PET-OMAD-S (machine-learned potential) run on B2 RuGa (space group Pm-3m), +0.75% biaxial strain in the (001) plane (remark: without LO-TO splitting) finished: highest zone-center phonon frequency = 219 cm-1
MACE-MPA-0 (machine-learned potential) run on Cd₃HgSTe₃ (space group R3m, No. 160) (remark: without LO-TO splitting) finished: highest zone-center phonon frequency = 160 cm-1
PET-OMat-S (machine-learned potential) run on Au₂MnF₆ (space group C2/m, No. 12) (remark: without LO-TO splitting) finished: highest zone-center phonon frequency = 642 cm-1
SevenNet-l3i5 (machine-learned potential) run on Tl₂SnF₆ (space group Fm3̄m, No. 225) (remark: without LO-TO splitting) finished: highest zone-center phonon frequency = 533 cm-1
SevenNet-l3i5 (machine-learned potential) run on Co₃Cu (space group Pmmn, No. 59) (remark: without LO-TO splitting) finished: highest zone-center phonon frequency = 257 cm-1
DFT-HSE06 run on SrPdIrAl₅ (space group Imm2, No. 44) (remark: without LO-TO splitting) finished: highest zone-center phonon frequency = 458 cm-1
MACE-MPA-0 (machine-learned potential) run on Hf3Cr2C2N3 (space group R3m) (remark: without LO-TO splitting) finished: highest zone-center phonon frequency = 576 cm-1
PET-OMat-S (machine-learned potential) run on MgZrCo2 (space group Fm-3m) (remark: without LO-TO splitting) finished: highest zone-center phonon frequency = 311 cm-1